Computed values

rutile tin dioxide, -1% isotropic strain within the (001) plane; MACE-MPA-0 (machine-learned potential); energy relative to the unstrained structure: 2.094 meV/atom; average in-plane normal stress (+ tensile, − compressive): -2.708 GPa
Ti$_5$SiN$_8$ (F$\bar{4}$3m), +2% isotropic strain within the (001) plane; PET-MAD-S 1.6 (machine-learned potential); energy relative to the unstrained structure: 9.657 meV/atom; average in-plane normal stress (+ tensile, − compressive): 7.281 GPa
AgBiO2 (C2/m), -1.2% uniaxial strain along [001]; LDA; energy relative to the unstrained structure: 0.574 meV/atom; uniaxial stress (tension positive): -0.904 GPa
WSnO$_5$ (Pmn2$_1$), +1.5% axial strain in the [100] direction; PET-OMat-S (machine-learned potential) (remark: doubtful); energy relative to the unstrained structure: 2.241 meV/atom; uniaxial stress (tension positive): 3.285 GPa
Ti$_3$HfSi$_4$ (Pmmm), -0.75% axial strain in the [001] direction; MACE-MPA-0 (machine-learned potential); energy relative to the unstrained structure: 0.316 meV/atom; uniaxial stress (tension positive): -0.880 GPa
W3MoSe8 (Imm2), +1% biaxial strain in the (001) plane; CHGNet 0.3.0+D3(BJ) (machine-learned potential); energy relative to the unstrained structure: 1.275 meV/atom; average in-plane normal stress (+ tensile, − compressive): 1.003 GPa
Si$_2$GeSn (P3m1), +1.5% isotropic strain within the (0001) plane; PBE; energy relative to the unstrained structure: 5.029 meV/atom; average in-plane normal stress (+ tensile, − compressive): 2.158 GPa
NiCo$_4$Y (P$\bar{6}$m2), applied [11$\bar{2}$0]–[0001] shear of +2.25%; SevenNet-0 (machine-learned potential); energy relative to the unstrained structure: 1.209 meV/atom; shearing stress: 1.242 GPa
Cu$_3$Co$_5$ (P$\bar{6}$m2), -2.4% isotropic strain within the (0001) plane; SevenNet-l3i5 (machine-learned potential); energy relative to the unstrained structure: 14.07 meV/atom; average in-plane normal stress (+ tensile, − compressive): -8.777 GPa
Nb3MoCo12 (P4/mmm), -1% biaxial strain in the (001) plane; SevenNet-0 (machine-learned potential); energy relative to the unstrained structure: 1.566 meV/atom; average in-plane normal stress (+ tensile, − compressive): -2.142 GPa
Al$_4$Cu$_2$NiPt (Pmm2), applied [001]–[010] shear of +4.5%; PET-OMat-S (machine-learned potential); energy relative to the unstrained structure: 2.190 meV/atom; shearing stress: 1.202 GPa
MgSrS$_2$ (R$\bar{3}$m), +1% axial strain in the [11$\bar{2}$0] direction; PBE; energy relative to the unstrained structure: 0.489 meV/atom; uniaxial stress (tension positive): 0.739 GPa